DFT results

Compound, Method, Remark, Result
appearance of Cl⁺ from gaseous SbOCl2 under electron impact (co-products: SbOCl + 2 e⁻), r2SCAN-D4//ωB97X-D3(BJ), not checked against measurements, thermochemical threshold energy at 0 K 14.92 eV
HfF4 + HCl → HfClF3 + HF (gas-phase protonolysis), ωB97X-D3(BJ), -, "activation entropy at 298 K and 1 bar (from separated reactants, singlet path) -129.8 J/(mol K); zero-point contribution to the activation enthalpy (from separated reactants, singlet path) 1.3 kJ/mol"